DFT results

Q: What does transition-state theory on ωB97M-V//r²SCAN+rVV10 give for HfCl4 adsorbed on a full inhibitor layer of isopropanol (bound by iPrOH + OH* → C3H7O* + H2O; 5.0 per nm²) on amorphous HfO2 with 6.7 OH per nm² (1.19 nm² cell) (remark: not checked against measurements; one patch of a glass that a learned potential made; with estimated vibrations)?
A: The decadic logarithm of the molecular desorption rate constant in s⁻¹ at 150 °C is 11.6 and the decadic logarithm of the molecular desorption rate constant in s⁻¹ at 250 °C is 12.5.

Q: What does transition-state theory on r²SCAN+rVV10 give for trihydrido(trimethylamine)aluminium adsorbed on a full inhibitor layer of (dimethylamino)trimethylsilane (bound by SiMe3(NMe2) + H* → SiC3H9* + C2H7N; 2.8 per nm²), less one molecule per cell, on a-SiO₂ slab with 4.1 surface OH per nm² (lateral cell area 1.45 nm², under 10 Pa of gas) (remark: not checked against measurements; one patch of a glass that a learned potential made; the slab has a lower form; with estimated vibrations)?
A: The log₁₀ of the equilibrium fractional surface coverage of the undissociated molecule at 250 °C, reactions excluded is -7.1.

Q: What does optB88-vdW//r²SCAN+rVV10 give for the reaction C4H9S* → C4H9* + S* at a full inhibitor layer of butanethiol (bound by BuSH → C4H9S* + ½ H2; 6.1 per nm²) on clean W(110) surface (A = 1.48 nm² per cell) (remark: r2SCAN+rVV10 missed its lab check on layers' densities and losses; the products may lie far above their lowest places)?
A: The reaction energy ΔE, products in the adsorbed state is -0.24 eV.

Task: estimate the transition-state theory on optB88-vdW//r²SCAN+rVV10 result for MoO2Cl2 adsorbed on a full inhibitor layer of butanoic acid (bound by nPrCOOH → C4H7O2* + ½ H2; 5.6 per nm²) on bare TiN(100) surface (lateral cell area 1.78 nm², under 10 Pa of gas) (remark: not checked against measurements; the adsorbed precursor is ionized, so this holds only at about one per cell; with estimated vibrations).
Answer: log₁₀ of the equilibrium fractional surface coverage of the undissociated molecule at 400 °C, reactions excluded -7.2

Task: estimate the transition-state theory on rev-vdW-DF2//r²SCAN+rVV10 result for the reaction Ru(EtCp)2 → C14H17Ru* + H* (by C-H scission; Ru(EtCp)2 = bis(ethylcyclopentadienyl)ruthenium) at a full inhibitor layer of (diethylamino)trimethylsilane (bound by SiMe3(NEt2) → SiC7H18N* + ½ H2; 1.9 per nm²), less one molecule per cell, on bare Ru(0001) (1.57 nm² cell, gas at 10 Pa) (remark: not checked against measurements; an unconfirmed saddle; the inhibitors move aside, over an unknown barrier; with estimated vibrations).
Answer: Arrhenius activation energy for reaction from the adsorbed state (250 °C) 0.81 eV, log10(k/s⁻¹) from the adsorbed state at 250 °C 5.3, log10 of the rate constant of the reverse reaction in s⁻¹ at 250 °C 7.1 and log10 of the reaction probability at 250 °C 0.0